DFT results

According to r2SCAN+rVV10, the ligand transfer F* + SnCl4 → Cl* + SnFCl3, which hands Cl to a top Hf atom (originally bonded to 6 F) on amorphous HfF₄ (a-HfF₄) (1.39 nm² cell) (remark: one site of one small amorphous model) has a Cl-Hf separation at the saddle point (bond formed in the reaction) of 2.41 angstrom, a Sn-F separation at the saddle point (bond formed in the reaction) of 2.02 angstrom, a Sn-Cl separation at the saddle point (bond broken in the reaction) of 3.11 angstrom, a F-Hf separation at the saddle point (bond broken in the reaction) of 2.17 angstrom and a lower bound on the magnitude of the transition-state imaginary frequency of 17 cm⁻¹.